[PBEsol] Y8Si11 [Imm2]: net moment = 0.00 μB per atom
[r2SCAN] KAgSe [P4/nmm]: electronic permittivity by r2SCAN = 5.51
[r2SCAN] Pt15AlSn4 [P4/mmm, #123]: shear modulus = 73 GPa, Young's modulus = 198 GPa
[r2SCAN] Y2Zn2Te [P-6m2], (0001) surface: work function = 4.35 eV
[r2SCAN] Sc5Al [Cmmm]: bulk modulus = 62 GPa
[r2SCAN] Mn2Co3Al [P-3m1, #164] (remark: the magnetic order is undecided): net moment = 1.34 μB per atom
[r2SCAN+rVV10] Cd12Zn3GeSe16 [I-43m, #217]: density = 5.47 g/cm³, energy above competing phases = 36 meV/atom, cohesive energy = 2.81 eV/atom
[r2SCAN+rVV10] SrY2O4 [Pnma]: bulk modulus = 123 GPa
[r2SCAN+rVV10] Ag2HgSiSe4 [I-4, #82]: volume = 25.4 Å³ per atom
[r2SCAN] CaCo2Si2 [I4/mmm, #139]: density = 4.83 g/cm³, energy above competing phases = -49 meV/atom, cohesive energy = 4.71 eV/atom, states at Fermi level = 0.32 per eV per atom
[r2SCAN] Zr3BS3 [P2_1/m, #11]: computed band gap = 0.00 eV
[r2SCAN+rVV10] Ti5Te4 [I4/m, #87]: largest atomic moment = 1.07 μB, magnetisation = 0.00 T, size of the spin polarisation at Fermi level = 0.00 %, lead of parallel spins over the best other order = -27 meV per magnetic atom